Calculated properties

onefold-coordinated O atom bonded to a single Hf near the interface of amorphous HfO2 on monolayer WS2, depth in a-HfO2 = 2.0 Å, relative to interface 1 by HSE06+D3(BJ) (remark: one site in one model; shallow levels aren't counted) => most stable charge state for EF at the valence band maximum of monolayer WS2 1 e, q_stable (EF = E_CBM of monolayer WS2) -1 e